Formula, Space group, System, Functional, Result
Zr2Al, "I4/mcm, No. 140", [100] axis strained uniaxially by +1.5%, M11-L, electronic DOS in a window of about ±0.2 eV centered on the Fermi energy 1.054 states/eV per atom
In2SnSb, "R3m, No. 160", -, MS1, electronic DOS in a window of about ±0.2 eV centered on the Fermi energy 0.444 states/eV per atom; mean Fermi speed 8.238 10⁵ m/s
LaSi2 (lanthanum disilicide), "I41/amd, No. 141", lattice parameters set to YSi2 values, rMS-RPBEl, electronic DOS in a window of about ±0.2 eV centered on the Fermi energy 0.388 states/eV per atom
LaPtSn, P-6m2, -, rMS-RPBEl, electronic DOS in a window of about ±0.2 eV centered on the Fermi energy 0.522 states/eV per atom; mean Fermi speed 4.448 10⁵ m/s
RuCu8, "I4/mmm, No. 139", at p = 3 GPa, N12, electronic DOS in a window of about ±0.2 eV centered on the Fermi energy 0.644 states/eV per atom
MoIr5, "Cmmm, No. 65", at p = 8 GPa, GGA-PBEsol, electronic DOS in a window of about ±0.2 eV centered on the Fermi energy 0.711 states/eV per atom
IrCu2, "P-62m, No. 189", -, HSE, electronic DOS in a window of about ±0.2 eV centered on the Fermi energy 0.287 states/eV per atom
CaLa2YRu, "P4/mmm, No. 123", lattice parameters set to SrLa2YRu values, HSE, electronic DOS in a window of about ±0.2 eV centered on the Fermi energy 0.811 states/eV per atom
Cr2Mn3Al, "P4/mmm, No. 123", at p = 20 GPa, rSCAN, electronic DOS in a window of about ±0.2 eV centered on the Fermi energy 0.504 states/eV per atom
ZrTaSi, I4/mmm, -, optB86b-vdW, electronic DOS in a window of about ±0.2 eV centered on the Fermi energy 0.512 states/eV per atom; total energy with respect to the P4/nmm structure -7.65 meV atom⁻¹
Pb2Ge3C, "Cm, No. 8", lattice parameters set to Sn2Ge3C values, GGA-PBEsol, electronic DOS in a window of about ±0.2 eV centered on the Fermi energy 0.119 states/eV per atom
Nb2Se, "P4/nmm, No. 129", -, rev-vdW-DF2, electronic DOS in a window of about ±0.2 eV centered on the Fermi energy 0.627 states/eV per atom; G_H 43.96 GPa; E_VRH 111.4 GPa; elastic tensor component C11 232.5 GPa; elastic tensor component C12 100.3 GPa; elastic tensor component C13 30.20 GPa
CaYSeS, "R3m, No. 160", shear strain of +3.6% between the [0001] and [1-100] directions, LDA, electronic DOS in a window of about ±0.2 eV centered on the Fermi energy 0.336 states/eV per atom; mean Fermi speed 6.483 10⁵ m/s; total energy per atom referenced to zero strain 6.339 meV atom⁻¹; shear stress 2.607 GPa
In2Te, "P-3m1, No. 164", -, LDA, electronic DOS in a window of about ±0.2 eV centered on the Fermi energy 0.349 states/eV per atom
TaTi2SiC4, P3m1, -1.6% uniaxial strain along [0001], revTPSS, electronic DOS in a window of about ±0.2 eV centered on the Fermi energy 0.263 states/eV per atom
D019 MoIr3, -, -, r2SCAN-L, electronic DOS in a window of about ±0.2 eV centered on the Fermi energy 0.644 states/eV per atom
Y2FeZnC, "P4/mmm, No. 123", -, HSE, electronic DOS in a window of about ±0.2 eV centered on the Fermi energy 0.314 states/eV per atom; G_H 70.43 GPa; E_VRH 175.3 GPa; elastic tensor component C11 247.1 GPa; elastic tensor component C12 22.84 GPa; elastic tensor component C13 36.48 GPa
CaCuO2, P4/mmm, -2% uniaxial strain along [100], PBEsol+D3(BJ), electronic DOS in a window of about ±0.2 eV centered on the Fermi energy 0.174 states/eV per atom; mean Fermi speed 6.741 10⁵ m/s
Ga2PN, "P4/mmm, No. 123", "(001) biaxial strain, ε_∥ = +2.4%, ε_⊥ = 0", rev-vdW-DF2, electronic DOS in a window of about ±0.2 eV centered on the Fermi energy 0.507 states/eV per atom; mean Fermi speed 4.974 10⁵ m/s; total energy per atom referenced to zero strain 12.61 meV atom⁻¹; direction-averaged in-plane stress σ_ip (positive for tension) 5.852 GPa
MgRhZn, "Amm2, No. 38", +1% isotropic strain within the (100) plane, GGA-PBEsol, electronic DOS in a window of about ±0.2 eV centered on the Fermi energy 0.256 states/eV per atom; total energy per atom referenced to zero strain 2.128 meV atom⁻¹; direction-averaged in-plane stress σ_ip (positive for tension) 2.293 GPa
YRuIrGa2, "I-4m2, No. 119", -, HSE, electronic DOS in a window of about ±0.2 eV centered on the Fermi energy 0.185 states/eV per atom; G_H 33.69 GPa; E_VRH 93.31 GPa; elastic tensor component C11 242.0 GPa; elastic tensor component C12 78.96 GPa; elastic tensor component C13 95.37 GPa
Sr3AuN, "Pm-3m, No. 221", -, r2SCAN+SOC, electronic DOS in a window of about ±0.2 eV centered on the Fermi energy 0.497 states/eV per atom
ScTaAl4, F-43m, -, rev-vdW-DF2, electronic DOS in a window of about ±0.2 eV centered on the Fermi energy 0.274 states/eV per atom
MoNi2Ga, "P4/mmm, No. 123", -, r²SCAN, "electronic DOS in a window of about ±0.2 eV centered on the Fermi energy 0.825 states/eV per atom; direction-averaged Drude plasma frequency 5.811 eV; in-plane Drude plasma frequency 6.127 eV; bare c-axis plasma frequency ω_p,c 5.123 eV; product of resistivity and electron mean free path, averaged over directions 7.191 10⁻¹⁶ Ω m²; bulk resistivity × MFP, basal plane 6.312 10⁻¹⁶ Ω m²"